## monoclinic Zr7NbN8 (C2/m), lattice parameters set to Ti7NbN8 values
PBE results
density of states within about 0.4 eV of the Fermi energy: 0.276 states/eV per atom